Simulation summary

At the PET-OMat-S (machine-learned potential) level, orthorhombic Nb1 P2 Ta1 in Pmm2 shows an average volume per atom of 16.0 Å3/atom.
At the GGA-PBEsol level, Sc2ZrZn in P4/mmm shows an elastic stiffness c33 of 103.8 GPa, an elastic stiffness c44 of 59.89 GPa, a VRH Poisson's ratio of 0.274, a longitudinal acoustic velocity (polycrystalline average) of 5.136 km/s, a speed of sound (shear waves, polycrystal) of 2.866 km/s and a Debye temperature from elastic wave velocities of 348.1 K.
At the r²SCAN level, In2AlGaSe4 in C2 (remark: without LO-TO splitting) shows a highest-frequency Γ mode without LO–TO splitting of 380 cm-1.
At the PET-MAD-S 1.6+D3(BJ) (machine-learned potential) level, trigonal B2 C8 Hg1 N8 in P3̄m1 shows an average volume per atom of 16.8 Å3/atom.